Computed values

r²SCAN+rVV10 gives a Ru atom (in H3N2Ru; bonded to 2 N, and to 2 O of the surface) of the adsorbed product of the step O-Ru(C5H5)* + N2H4 → O-Ru(NHNH2)* + CpH (earlier: RuCp2 binds at O-H and loses Cp as CpH) on (101) face of alpha-cristobalite SiO2 carrying 4.9 hydroxyls per square nanometre as single silanols (0.61 nm⁻² coverage) (remark: the product may have lower forms) an interatomic distance between bonded Ru and N atoms of 2.03 Å, a shortest Ru(adsorbate)–O(surface) bond length of 2.07 Å, a longest Ru–O bond length to the surface of 2.21 Å and a height z (z = 0 at the top heavy atom of the adsorbate-free surface) of 0.5 Å.
r²SCAN+rVV10 gives a surface Ru atom (bonded to H, 6 Al and 4 Ru, and to C and N of the adsorbate; 0.2 Å above the adsorbate-free surface's top heavy atom) beside reacted Ta(NMe2)5 (split into C8H24N4Ta (on Al and Ru), C2H5N (on Al and Ru) and H (on Ru)) on clean (110)-oriented RuAl surface (1.00 nm⁻² coverage) (remark: other products may be lower) a Ru–N bond length to the adsorbate of 2.15 Å.